Calculated properties

the reaction TiBr4* + AlI2* → AlBrI2* + TiBr3* on Al-terminated Al3Ti(110) by RPBE//rev-vdW-DF2 (remark: this method puts whole depositions too far uphill; the program warned about an electronic state) -> Δ_rE for separately adsorbed species 0.07 eV
diamond cubic Si in Fd-3m, Ge on Si's site next to interstitial F, charge +1, C1 but nearly Cs symmetry, local vibrational mode: the only one, an asymmetric Si-F-Si stretch by RPBE at r²SCAN's lattice -> harmonic vibrational frequency (64-site supercell, single k-point) 560 cm⁻¹
WF6 adsorbed on the clean Pd(111) surface, coverage 0.95 per nm², intact by vdW-DF2 (remark: the same calculation in r2SCAN+rVV10 missed its lab check) -> ΔE_ads (negative means binding) -0.43 eV
bare Co(0001), inhibitor layer of aniline (bound by aniline → C6H6N* + ½ H2), 1.47 nm² cell by rev-vdW-DF2//r²SCAN+rVV10 (remark: r2SCAN+rVV10 missed its lab check on layers' densities and losses) -> full-layer coverage, until sites run out or further molecules gain over 1.2 eV less than the first 2.7 molecules per nm²